Calculations on HfTiCl₈ in P2 (+3% uniaxial strain along [001]) with optB88-vdW yield an energy relative to the unstrained cell of 1.213 meV/atom and a uniaxial stress, positive in tension of 0.467 GPa. With DFT (PBE), we obtain for AlCu in P4/mmm a bulk modulus of 109 GPa. With DFT (LDA), we obtain for Ca3F2Br4 in I4/mmm a volume of 31.6 Å³ per atom. Calculations on NdCo₂Pb₂ in P4/nmm with DFT (PBE) yield a lattice constant a of 4.631 Å and a lattice constant c of 10.03 Å.